Calculated properties

Compound & System & Functional & Remark & Result \\
\hline
amorphous InGaZnO4 generated with a cooling rate of 270 K/ps & Ga atom (bonded to 5 O; 3.38 Å from the defect) at interstitial H (charge -1; as H on metal; nearest metals Ga at 1.7 Å, In at 2.0 Å, In at 2.7 Å, Ga at 3.1 Å and Ga at 3.1 Å) & HSE06 on r2SCAN geometries & such values missed their lab check; a learned potential made the glass; usually not the lowest form at this charge & ⁷¹Ga C_Q 17.1 MHz \\
wurtzite CdSe & Ru-on-Cd substitution (RuCd) & HSE & a charge may not be stable & zero-phonon line for electron capture in charge state +2 1.15 eV; d_FC (electron capture, initial charge state +2) 0.36 eV; average phonon energy for electron capture in charge state +2 20 meV; Huang–Rhys factor S (lower bound, electron capture, q = +2) 18.2; classical electron capture barrier for charge state +2 0.43 eV; emission peak energy for radiative electron capture in charge state +2 0.79 eV \\
bare Si(100) p(2×2) surface with tilted dimers & surface Si atom (bonded to 3 Si, and to F of the adsorbate; 0.3 Å below the adsorbate-free surface's top heavy atom; one of 2 alike) beside reacted F2 (split into 2 × F (on Si)), coverage 0.85 per nm² & r2SCAN+rVV10 & other products may be lower & smallest bond length d(Si–Si) 2.36 Å; d_max(Si–Si) 2.42 Å; surface–adsorbate Si–F bond length 1.61 Å \\
cyclo[CH2CH2CH2CHCHCH]* → chd* + H* on W(110) & chd: 1,3-cyclohexadiene & optB88-vdW//rev-vdW-DF2 & the same calculation in rev-vdW-DF2 missed its lab check & barrier height from the adsorbed reactant to the transition state 0.34 eV \\
hydrogenation of the surface acac ligand to Hacac* by NH3*, leaving NH2*, on Ru(0001) & Hacac: acetylacetone (enol), acac: acetylacetonate & RPBE//rev-vdW-DF2 & not checked against measurements & reaction energy with each species adsorbed separately 0.47 eV \\
short-circuited TiN(111)/Hf0.5Zr0.5O2(001)/TiN(111) capacitor with a polar Pca2_1 film and Ti-terminated electrodes & 8 cation planes thick, ordered alloy, rock-salt TiN strained to fit the film, abrupt single-domain model, polarization counted from cubic fluorite, with 1/6 O removed for each outermost cation at its top interface & RPBE on r2SCAN+rVV10 geometries & not checked against measurements; a band edge is near the Fermi level in r2SCAN+rVV10, so carriers may spill into the film & Φ_Bn(P↑) − Φ_Bn(P↓), averaged over both interfaces -0.08 eV \\
Al0.75Sc0.25N, layered hexagonal, buckling suppressed by constraint, Y dopant on 2.08% of cation sites & stress-free, one quasi-random Al35Sc12YN48 cell & HSE06 on r2SCAN+rVV10 geometries & this method missed its lab check & computed band gap E_g (counting any defect levels) 3.01 eV \\
CH3CH2CH* → CH3CH2C* + H* on the Al-terminated Al3Ti(110) surface & - & optB88-vdW//rev-vdW-DF2 & the same calculation in rev-vdW-DF2 missed its lab check & barrier height from the adsorbed reactant to the transition state 0.53 eV \\